r2SCAN+rVV10 gives a single W adatom on Cu(111) under 1.5% of biaxial tension (remark: this method missed its lab check on metal adatoms) an energy of adsorption from the free atom (negative for stable adsorption) of -3.171 eV.